Q: What does HSE06 hybrid DFT give for tetragonal Sn2Mn2Ba [I4/mmm, #139]?
A: The net magnetic moment is 0.00 μB/atom.